DFT results

HfPdAu2 (space group No. 59)
functional: r2SCAN
intensity reflection coefficient at 450 nm: 47 %
intensity reflection coefficient at 550 nm: 45 %
intensity reflection coefficient at 633 nm: 46 %
intensity reflection coefficient at 650 nm: 46 %